With DFT (PBE), we obtain for KNaTaNbO6 (F-43m) (remark: doubtful) a hole conductivity effective mass (directional harmonic mean) of 1.587 m_e.

Calculations on CoSnO3 (R3c) with DFT (PBE) (remark: not the ground state) yield a V/N of 11.6 Å^3/atom.

Calculations on the v_Si^{0} defect (next to 3 C) in ordered Si2.5Ge0.5C2 (Cm) (30 atoms/cell) with AM05 yield a DOS within ~0.4 eV of E_F of 0.089 states/eV per atom.

With DFT (PBEsol), we obtain for the Sb_Se defect (site 1 of 3) in ordered CdS0.5Se0.5 (P3m1) (1/9 substitution) an energy of substitution of 2.21 eV.

Calculations on WMoO6 (Pmn21) with r2SCAN+rVV10 yield a hole conductivity effective mass (directional harmonic mean) of 1.732 m_e.

With HSE06@PBE, we obtain for GaAl4As5 (Imm2) a theoretical band-gap energy of 2.07 eV.

Calculations on Cl substituting for O (site 2 of 2) in SnSiO4 (C2221) (12.5% Cl) with DFT (PBEsol) yield a total spin moment per cell of 1 μ_B.

Calculations on the (001) surface of SiGe (Pmma) (5.5 Å film, hydrogen-capped) with HSEsol yield a VBM depth below vacuum of 5.74 eV.